Computed values

PBEsol run on tetragonal F5LiORb2Zr (space group #107) finished: ΔEf = -3.15 eV/atom
PET-MAD-S 1.6+D3(BJ) (machine-learned potential) run on monoclinic S6SeTeW4 (space group #8) finished: ΔEf = -0.84 eV/atom
LAK run on hexagonal AlCTaTi (space group #187) (remark: doubtful: it includes the strain energy of another functional's geometry) finished: ΔEf = -0.71 eV/atom
LDA run on rhombohedral Al3Ca2Rh (space group #166) finished: ΔEf = -0.56 eV/atom
WC run on rhombohedral MgO3Zr (space group #148) finished: ΔEf = -3.22 eV/atom
HSE06 run on monoclinic MoNV2 (space group #12) (remark: doubtful: it includes the strain energy of another functional's geometry) finished: ΔEf = -0.66 eV/atom
LDA run on orthorhombic B2NP (space group #26) finished: ΔEf = -0.57 eV/atom
LDA run on monoclinic Mo10TaTi (space group #12) (remark: doubtful: it includes the strain energy of another functional's geometry) finished: ΔEf = -0.10 eV/atom
LDA run on tetragonal Al4AuCu (space group #97) (remark: doubtful: it includes the strain energy of another functional's geometry) finished: ΔEf = -0.22 eV/atom
r2SCAN run on hexagonal LaSe2Tl (space group #194) finished: ΔEf = -1.67 eV/atom
r2SCAN+SOC run on orthorhombic Mg5Pt3 (space group #65) (remark: doubtful: it includes the strain energy of another functional's geometry) finished: ΔEf = -0.68 eV/atom
MACE-MPA-0 (machine-learned potential) run on Cs2PbSe2O8 (space group R-3m) finished: ΔEf = -1.35 eV/atom